Calculated properties

crystal  space group  system  theory  remark  result
adsorbate-free MgO(100)  -  one impact of a neutral 35 eV Ar atom, incident along the normal, aimed at a point 0.1 Å from the highest Mg atom, on a line that passes 0.10 Å from Mg at the top and 0.09 Å from O 2.1 Å below the top, slab at 0 K  r2SCAN molecular dynamics  not checked against measurements; one trajectory, not a mean  angle of reflection θ_r of Ar relative to the normal 6 degrees; scattering angle of reflected Ar relative to the incident direction 174 degrees
aqueous-phase Ge–Si bond scission by HF + H3O⁺ in the SiGe model cluster GeH3-SiH3  -  3 further explicit waters, etchant at 1 mol/L, its parts already together, an alternative to the lowest path found, dissociative path  DLPNO-CCSD(T)/CBS//B3LYP-D4 plus ωB97M-V/SMD solvation  this method missed its lab check; rough, as a constrained structure stands in for a saddle; ωB97M-V's barriers for Ge and SiGe are far above those from measured etch rates  maximum Gibbs energy rise from the reactants or any minimum to a later transition state at 25 °C 198.9 kJ mol⁻¹
Ni2Si  Pnma  free-standing 0.47 nm diameter [100] nanowire, 8 atoms per repeat, as Ni5Si3  RPBE on rescaled r2SCAN geometries  not checked against measurements  energy ΔE above the bulk crystal at T = 0 K with diamond-phase Si as the reservoir for atoms in excess of stoichiometry 1.070 eV/atom; E_excess/A_nominal at 0 K (surplus atoms vs. diamond Si) 1.81 J/m^2
amorphous SiBCN with 8% H and one added Sr atom  -  charge 0, mean over cells  DFT (r2SCAN)  the glass is a bond-switching model; the guest binds to a flaw of the glass in some cells  total magnetization at the starting point of the migration path 0.0 Bohr magnetons; nearest-neighbor distance of Sr in the initial state of migration 2.44 angstrom; E_strain of the glass (initial state of migration) 2.96 eV